a-InGaZnO<sub>4</sub> cooled at a rate of 3 × 10¹² K/s, O atom (bonded to 2 In and 2 Ga; 2.99 Å from the defect) at an O vacancy (charge +2; the missing O was bonded to 3 In; nearest metals In at 2.3 Å, In at 2.6 Å, In at 2.7 Å, Ga at 2.8 Å and Ga at 3.1 Å) by HSE06 on r2SCAN geometries (remark: such values missed their lab check; a learned potential made the glass) => oxygen-17 quadrupolar coupling C_Q 5.08 MHz